Pb3GeS4 in I4/mmm; r²SCAN+rVV10; mass density: 6.91 g cm⁻³; E_hull (compound itself excluded from the hull): 92 meV atom⁻¹; crystal binding energy relative to isolated atoms: 3.71 eV/atom
Ca2Rh3Au in R-3m; DFT-PBEsol; magnetic moment per atom: 0.00 μB per atom
wurtzite zinc telluride, wavelength: 248; HSE06 with independent particles, at long wavelengths; n(0) (HSE06, IPA): 2.63; long-wavelength birefringence in the independent-particle approximation with HSE06 bands: 0.026 [experiment: ZnTe (cubic (-43m), F-43m): refractive index 2.91 (at 700 nm)]
CoTi2O5 (cobalt dititanate) in Cmcm; r²SCAN+U with independent particles and r²SCAN+U's gap, where absorption reaches 1 per μm (remark: 0.43 eV above the gap); absorption onset (α = 1 μm⁻¹): 2.82 eV
AsClF2 in Ama2; HSEsol; calculated E_gap: 6.03 eV
CuCd2GaTe4 in I-42m; DD-RSH-CAM with spin-orbit coupling; calculated E_gap: 1.38 eV
AgMg2InS4 in Pmn21; G₀W₀@r²SCAN; electron energy at the onset of rapid impact ionization from G0W0: 8.18 eV; G0W0 onset energy for rapid impact ionization by hot holes: 11.8 eV; electron lifetime τ(E_c + 15 eV) from G_0W_0: 0.68 fs; calculated G0W0 band gap used for the impact ionization rates: 3.33 eV
Sn5O6 in P2_1/c; r²SCAN+rVV10; mass density: 6.05 g cm⁻³; E_hull (compound itself excluded from the hull): 38 meV atom⁻¹; crystal binding energy relative to isolated atoms: 4.69 eV/atom
Ra3BiO in Pm-3m; r²SCAN+rVV10; shear modulus G: 19 GPa; Young's modulus E: 48 GPa
NaCuHfSe3 in Pnma; r²SCAN with the gap of HSE06, with independent particles; film extinction coefficient at 193 nm: 1.66; film refractive index at 193 nm: 2.38
CaPr2BeO5 in Pna2_1; at 0 K, r²SCAN; maximum clamped Pockels coefficient r^S: 1.51 pm/V; highest ratio of constant-strain n³r to relative permittivity along the field: 0.68 pm/V; clamped Pockels figure of merit n³r maximised over direction: 13.85 pm/V
Zr6N in P-31m; DFT-r2SCAN; V/N: 20.7 Å3/atom
orthorhombic chromium(III) vanadate; DFT-r2SCAN; E_f: -2.50 eV/atom
(101)-oriented Ti2NbBi surface in P4_2/mmc; DFT (LDA); surface energy γ: 1.76 J m-2
(111)-oriented Cu3AsO4 surface in I-42m; DFT-r2SCAN (remark: perhaps lowered by a distortion); surface energy γ: 0.07 J m-2
Ti8Al4CN3 in P-3m1; DFT-r2SCAN; bulk elastic modulus: 162 GPa